Computed values

At the r2SCAN+rVV10 level, the reaction BH3(g) → BH2* + H* (dissociative adsorption) at the two atoms of one dimer (bare Ge and bare Ge) on clean Ge(001)-2×1, strained by −1.5% in its plane (2.48 nm² cell) (remark: not checked against measurements) shows an adsorption energy before reaction, E(adsorbed) − E(separated) of -1.46 eV.
At the r2SCAN+rVV10 level, the etch step (*Ge)2(*SiH)GeH + CF3(g) → (*Ge)2(*SiH)Ge• + CHF3(g) (CF3• taking H) on Si$_{0.5}$Ge$_{0.5}$(100)-(2×1) with its dimer atoms each bearing one H (periodic surface cell, 1.22 nm² in area) (remark: not checked against measurements; one random arrangement of the alloy) shows an E$_{ads}$ of the reactant prior to reaction (more negative = stronger binding) of -0.19 eV, an overall reaction energy, separated reactants to separated products of -1.45 eV, a reaction energy from the separated reactants to the adsorbed products, before desorption of -1.62 eV and a product desorption energy of 0.18 eV.
According to r2SCAN+rVV10, the etch step H2O2(g) → H2O (near the surface, with no covalent bond to it) + O (on its neighbour Si and the site's own Si), with the surface's Si-Si (the named bond) parted (the first reaction of H2O2 near the Si-Si back bond of (*Si)2Si(OH)2; once the site has reacted with 1 H2O) on (2×1)-reconstructed Si(100) carrying one H on every dimer atom (periodic surface cell, 1.18 nm² in area) (remark: not checked against measurements) has an E$_{ads}$ of the reactant prior to reaction (more negative = stronger binding) of -0.60 eV and a reaction energy with the separated reactants as the zero of energy of -5.80 eV.
At the RPBE//r2SCAN+rVV10 level, the reaction O-H* + InEt3 → O-InEt2* + C2H6 (first ligand exchange) on hydroxylated β-Ga2O3(010), with 5.8 terminal OH and 5.8 bridging OH per nm² (1.37 nm² cell) (remark: not checked against measurements) shows an adsorption energy before reaction, E(adsorbed) − E(separated) of 0.46 eV, a reaction energy ΔE, separated reactants → separated products of -0.98 eV, an energy of reaction from isolated reactants to isolated products, at the best site identified of -1.19 eV, a reaction energy from separated reactants to adsorbed products, before desorption of -0.70 eV and a desorption energy of the gaseous product of -0.28 eV.
According to ωB97M-V//r2SCAN+rVV10, the ligand transfer F* + GeCl4 → Cl* + GeFCl3, which hands Cl to a top Al atom (originally bonded to 3 O and 3 F) on surface-fluorinated α-Al$_2$O$_3$(0001), 15.3 F nm⁻² (periodic surface cell, 1.37 nm² in area) (remark: not checked against measurements) has an E$_{ads}$ of the reactant prior to reaction (more negative = stronger binding) of -0.33 eV and a reaction energy ΔE = E(separated products) − E(separated reactants), lowest-energy surface structure found of 1.17 eV.
At the ωB97M-V//r2SCAN+rVV10 level, the etch step (*O)2SiF(OH) + H2O(g) → (*O)SiF(OH)2 + *OH (H2O breaking the Si-O back bond) on amorphous SiO$_2$ slab with an areal density of 4.1 OH per nm² (Si site with initial d(Si–F) = 1.59 Å and d(Si–O) = 1.59, 1.61, 1.63 Å, 1.45 nm² supercell) (remark: not checked against measurements; one patch of a glass that a learned potential made; one site of one small amorphous model; the reference surface relaxed to a lower form; the surface is metastable, as it has a lower form) shows an E$_{ads}$ of the reactant prior to reaction (more negative = stronger binding) of -0.77 eV, a reaction energy with the separated reactants as the zero of energy of -0.14 eV and a reaction energy from the separated reactants to the product, at the best site found of -0.47 eV.
According to ωB97M-V//r2SCAN+rVV10, the reaction O-H* + MoO2Cl2 → O-MoO2Cl* + HCl (first ligand exchange) on hydroxylated bixbyite Y2O3(111), with 3.1 bridging OH per nm² (1.94 nm² cell) (remark: not checked against measurements) has an adsorption energy before reaction, E(adsorbed) − E(separated) of -2.90 eV, a reaction energy ΔE, separated reactants → separated products of -1.06 eV, an energy of reaction from isolated reactants to isolated products, at the best site identified of -1.36 eV, a reaction energy from separated reactants to adsorbed products, before desorption of -1.40 eV and a desorption energy of the gaseous product of 0.35 eV.
According to r2SCAN+rVV10, the ligand transfer F* + SiCl4 → Cl* + SiFCl3, which hands Cl to the added Al atom (originally bonded to 5 F) on α-AlF3(01-12) with one added AlF3 unit (1.92 nm² cell) (remark: not checked against measurements) has an E$_{ads}$ of the reactant prior to reaction (more negative = stronger binding) of -0.71 eV, a reaction energy from the separated reactants to the adsorbed products, before desorption of -0.43 eV and a reaction energy ΔE = E(separated products) − E(separated reactants), lowest-energy surface structure found of -0.23 eV.
At the ωB97M-V//r2SCAN+rVV10 level, the reaction O-H* + HfCp(NMe2)3 → O-Hf(NMe2)3* + CpH (first ligand exchange) on monoclinic HfO$_2$($\bar{1}$11) with hydroxyl coverages of 2.3 OH/nm² (terminal) and 2.3 OH/nm² (bridging) (slab model with a 1.31 nm² lateral cell) (remark: not checked against measurements) shows an adsorption energy before reaction, E(adsorbed) − E(separated) of -1.32 eV, a reaction energy ΔE, separated reactants → separated products of -2.78 eV, a reaction energy from separated reactants to adsorbed products, before desorption of -3.34 eV and a desorption energy of the gaseous product of 0.56 eV.
At the r2SCAN+rVV10 level, the reaction O-AlMe2* + H2O → O-AlMe(OH)* + CH4 (co-reactant's ligand exchange; following O-H* + AlMe3 → O-AlMe2* + CH4; the grafted Al is bonded to one O and one OH of the surface) on amorphous InGaZnO$_4$ with 6.9×10¹⁴ OH/cm² (slab model with a 1.16 nm² lateral cell) (remark: not checked against measurements; one patch of a glass that a learned potential made) shows an adsorption energy before reaction, E(adsorbed) − E(separated) of -0.93 eV and an energy of reaction from isolated reactants to isolated products, at the best site identified of -1.79 eV.
According to r2SCAN+rVV10, the reaction PH3(g) → PH2* + H* (dissociative adsorption) at the two atoms of one dimer (bare Si and bare Si) on clean Si(001)-2×1 with a single Sb atom at the nearest non-bonded equivalent surface site (slab model with a 2.36 nm² lateral cell) (remark: not checked against measurements; the adsorbed state is at another site) has an adsorption energy before reaction, E(adsorbed) − E(separated) of -1.30 eV.
According to r2SCAN+rVV10, the ligand transfer F* + SiCl(CH3)3 → Cl* + SiF(CH3)3, which hands Cl to a top Hf atom (originally bonded to 6 F) on HfF$_4$(100) (periodic surface cell, 1.52 nm² in area) (remark: not checked against measurements) has an E$_{ads}$ of the reactant prior to reaction (more negative = stronger binding) of -1.13 eV, an overall reaction energy, separated reactants to separated products of -0.16 eV, a reaction energy from the separated reactants to the adsorbed products, before desorption of -1.13 eV and a product desorption energy of 0.97 eV.
At the HSE06-D3(BJ)//r2SCAN+rVV10 level, the etch step NF3(g) → F (on 1 Mg) + NF2 (on 3 Mg and 1 O) (NF3 breaking its N-F bond) on bare MgO(100) (1.41 nm² cell) (remark: not checked against measurements) shows an E$_{ads}$ = E(surface + reactant) − E(surface) − E(reactant) of -0.29 eV and a product energy minus the sum of the isolated reactant energies of -0.61 eV.
At the HSE06-D3(BJ)//r2SCAN+rVV10 level, the etch step (*N)2(*NH)SiH + HF(g) → (*N)2SiHF···*NH2 (HF adding across the Si-N back bond (to *NH)) on β-Si$_3$N$_4$(0001) with surface group densities of 6.0 nm⁻² for NH$_2$ and 6.0 nm⁻² for NH (simulation box with 1.50 nm² in-plane area) (remark: not checked against measurements) shows an E$_{ads}$ = E(surface + reactant) − E(surface) − E(reactant) of -0.70 eV, a product energy minus the sum of the isolated reactant energies of 0.11 eV and a reaction energy from separated reactants to product at the most favorable site found of 0.02 eV.
At the RPBE//r2SCAN+rVV10 level, the reaction O-H* + AlMe2Cl → O-AlMeCl* + CH4 (first ligand exchange) on hydroxylated hexagonal La2O3(0001), with 10.0 OH per nm² (1.20 nm² cell) (remark: not checked against measurements) shows an adsorption energy before reaction, E(adsorbed) − E(separated) of -1.55 eV, a reaction energy ΔE, separated reactants → separated products of -2.76 eV, a reaction energy from separated reactants to adsorbed products, before desorption of -2.63 eV and a desorption energy of the gaseous product of -0.13 eV.
According to r2SCAN+rVV10, the reaction GeH4(g) → GeH3* + H* (dissociative adsorption) at the two atoms of one dimer (bare Si and bare Si) on clean Si(001)-(2×1) with a subsurface Sn atom under the reaction site (slab model with a 2.36 nm² lateral cell) (remark: not checked against measurements) has an adsorption energy before reaction, E(adsorbed) − E(separated) of -0.42 eV and a reaction energy with the separated reactants as the zero of energy, to the product of -2.39 eV.